Ca3MgS4 [Pm-3m] was studied in PET-MAD-S 1.6 (machine-learned potential), where its energy of mixing from CaS and MgS in the Fm-3m structure equals 52.55 meV/atom.